First-principles data

Compound	Space group	Theory	Result
C$_{6}$H$_{12}$ClNO$_{3}$	P2$_{1}$, monoclinic	r2SCAN+rVV10 shifted to the HSE06 gap	long-wavelength index of refraction 1.61; electronic dielectric constant 2.61; 589 nm refractive index 1.63; optical anisotropy Δn in the long-wavelength limit 0.076; birefringence Δn at 589 nm 0.080; Abbe's number 62
C$_{18}$H$_{16}$O$_{5}$S	P$\bar{1}$, triclinic	r2SCAN+rVV10 shifted to the HSE06 gap	long-wavelength index of refraction 1.82; electronic dielectric constant 3.31; 589 nm refractive index 1.89; optical anisotropy Δn in the long-wavelength limit 0.408; birefringence Δn at 589 nm 0.495; Abbe's number 15
CdTlKF$_{6}$	P312, trigonal	r2SCAN shifted to the HSE06 gap	long-wavelength index of refraction 1.48; electronic dielectric constant 2.18; 589 nm refractive index 1.49; optical anisotropy Δn in the long-wavelength limit 0.034; birefringence Δn at 589 nm 0.036; Abbe's number 51
brownmillerite In$_{2}$Ba$_{2}$O$_{5}$	-	r2SCAN shifted to the HSE06 gap	long-wavelength index of refraction 1.98; electronic dielectric constant 3.93; 589 nm refractive index 2.05; optical anisotropy Δn in the long-wavelength limit 0.080; birefringence Δn at 589 nm 0.095; energy at which direct absorption first reaches 1 per micrometre 2.99 eV
TcTlH$_{2}$Cl$_{8}$	C2/m, monoclinic	r2SCAN+rVV10 shifted to the HSE06 gap	long-wavelength index of refraction 2.52; electronic dielectric constant 6.34; optical anisotropy Δn in the long-wavelength limit 1.294; birefringence Δn at 589 nm 0.225; energy at which direct absorption first reaches 1 per micrometre 1.13 eV; calculated absorption onset relative to the band gap 0.46 eV
NpCs$_{4}$O$_{5}$	I4, tetragonal	r2SCAN+rVV10 shifted to the HSE06 gap	long-wavelength index of refraction 1.82; electronic dielectric constant 3.33; 589 nm refractive index 1.86; optical anisotropy Δn in the long-wavelength limit 0.084; birefringence Δn at 589 nm 0.087; Abbe's number 36
Rb$_{4}$Mo$_{5}$O$_{15}$(SeO$_{3}$)$_{2}$·2H$_{2}$O	C2, monoclinic	r2SCAN shifted to the HSE06 gap	long-wavelength index of refraction 1.89; electronic dielectric constant 3.57; 589 nm refractive index 1.94; optical anisotropy Δn in the long-wavelength limit 0.064; birefringence Δn at 589 nm 0.067; Abbe's number 24
HgCr2O4	Fd-3m	r2SCAN+U shifted to the HSE06 gap	long-wavelength index of refraction 2.27; electronic dielectric constant 5.17; 589 nm refractive index 2.39; energy at which direct absorption first reaches 1 per micrometre 3.11 eV; calculated absorption onset relative to the band gap 0.69 eV; energy at which direct absorption first reaches 10 per micrometre 3.39 eV